Computed values

Ag3TaS2Te2 in C2
functional: PBEsol
compression modulus: 40 GPa

Cd4BeSSe4 in Imm2, no. 44
functional: PBEsol
ΔH_f: -0.58 eV atom⁻¹